Computed values

r²SCAN run on ScPd2ZnAl2 (space group No. 164) finished: Sc-site Vzz = -2.14 ×10²¹ V/m², ηQ(Sc) = 0.00, Sc NQCC (absolute value) = 11.4 MHz, maximum scandium nuclear quadrupole resonance (NQR) frequency = 2.43 MHz, Pd-site Vzz = 6.02 ×10²¹ V/m², ηQ(Pd) = 0.00
r²SCAN run on SrAu4Ga (space group No. 63) finished: width of the hyperbolic region = 0.00 eV, average interband ε₂ between 800 and 2500 nm = 50